Calculated properties

compound, space group, system, experiment, theory, remark, electron affinity χ [eV]
orthorhombic InAl2As2Sb, "Imm2, orthorhombic", "(0 1 0) slab, thickness t = 4.2 Å", -, GGA-PBEsol, -, 3.79
rhombohedral GeBi2Te4, "R3m, rhombohedral", "freestanding sheet, 1 ML", -, RPBE, doubtful, 4.07
orthorhombic ordered Ga0.4Al0.6P0.4As0.6, "Imm2, orthorhombic", "(1 0 0) slab, thickness t = 5.9 Å", -, PBE+D3, -, 4.92
SnSi3, Pmma, "(100) surface, 4.0 Å film, hydrogen-capped", -, GGA-PBE, -, 3.49
zinc-blende SiGe, F-43m, "(110) surface, 9.8 Å film, hydrogen-capped", -, r²SCAN, -, 3.32
Si-XII, -, "(10-11) slab, H-passivated thin film, t = 19.8 Å", -, GGA-PBEsol, -, 4.10
zinc-blende GaP, F-43m, "(110) surface, 3.9 Å film", "electron affinity 3.45 eV (single crystal, (110) face, cleaved surface, approximate preliminary value, photoemission)", GGA-PBE, -, 3.71
rhombohedral CuGaSTe, "R3m, rhombohedral", "(11-20) slab, thickness t = 7.9 Å", -, AM05, -, 3.88
InTe, P63/mmc, "sheet, 2 layers", -, PBE+D3, -, 3.97
MgSn2GeO4, -, freestanding sheet, -, SCAN, doubtful, 2.76
trigonal ordered Ga0.5Al0.5N, "P3m1, trigonal", "(11-20) slab, thickness t = 7.8 Å", -, LDA, -, 3.74
tetrarooseveltite (BiAsO4), -, "(0 0 1) slab, thickness t = 11.9 Å", -, HSE06@PBE, -, 4.54
rhombohedral InAlO3, "R3c, rhombohedral", "(11-20) slab, thickness t = 7.7 Å", -, GGA-PBEsol, -, 4.83
orthorhombic CsHClF, "Ima2, orthorhombic", "(0 1 0) slab, thickness t = 3.4 Å", -, HSE, -, 1.37
hexagonal ordered In0.5Ga0.5Se, "P6_3mc, hexagonal", "freestanding sheet, 2 ML", -, rSCAN, doubtful, 4.25
orthorhombic HfO2, "Pbca, orthorhombic", "(0 0 1) slab, thickness t = 15.3 Å", HfO2 (phase not stated): electron affinity 2.7 eV, HSE06@PBE, -, 2.99
zinc-blende GaSb, F-43m, "(110) surface, 13.0 Å film", "electron affinity 4.06 eV (single crystal, (110) face, photoelectric threshold minus gap)", GGA-PBEsol, -, 4.12
cubic Cs2AgGaF6, "Fm-3m, cubic", "(1 1 0) slab, thickness t = 12.7 Å", -, PBE+D3, -, 3.70
rhombohedral ZnHfO3, "R3c, rhombohedral", "(11-20) slab, thickness t = 5.3 Å", -, GGA-PBE, -, 3.33
cubic MgO, "Fm-3m, cubic", "(0 0 1) slab, thickness t = 6.3 Å", MgO (Fm-3m): electron affinity 1 eV, r²SCAN, -, 1.29
cubic SrF2, "Fm-3m, cubic", "(1 1 1) slab, thickness t = 6.8 Å", -, GGA-PBE, -, 1.43
triclinic Re3S4Cl, "P-1, triclinic", "freestanding sheet, 1 ML", -, HSE06@PBE, -, 4.99
α-YbH2, -, "(1 1 0) slab, thickness t = 8.9 Å", -, GGA-PBEsol, 4f levels left out, 1.95
tetragonal AgGaS2, -, "(1 1 0) slab, thickness t = 8.2 Å", -, PBE0@PBE, -, 3.79